Calculated properties

We ran r2SCAN+rVV10 on V3Se2Te4 [P-6m2, #187] and found that its net spin moment is 0.34 μ_B/atom.
We ran WC on Heusler FeCo2In [Fm-3m, #225] and found that its net spin moment is 1.28 μ_B/atom.